crystal  system  theory  remark  result
α-cristobalite SiO2(101) slab bearing 4.9 single silanols (≡Si-OH) per square nanometer of surface  band of the N-H stretch of NH bonded to C and Hf (one mode per cell) at the reacting site after the step O-HfCl3* + MeNH2 → O-HfCl2(NHMe)* + HCl (earlier: HfCl4 binds at O-H and loses Cl as HCl), slab model with a cell area of 1.6 nm²  rev-vdW-DF2  such values missed their lab check in r2SCAN+rVV10; the product may have lower forms  harmonic frequency 3355 cm^-1
rearranged form of amorphous HfO2 with F, then modified (added HF: 6.7 per nm²)  recoil ejection of HfF5 from the surface, HfF5 incl. shared ligands, outward surface-normal kick, 2 Hf-F, 3 F-Hf surface bonds, Hf 1.62 Å below the top atom, 1.19 nm² cell, 0 K  r²SCAN molecular dynamics  not checked against measurements; it probably comes clear as an ion, and the cost of making it neutral is counted; may be off, as the trajectory didn't conserve energy well; a learned potential made the glass  kinetic energy left in the outward centre-of-mass motion of HfF5 once free of the surface, estimated for a recoil of 12.83 eV 0.13 eV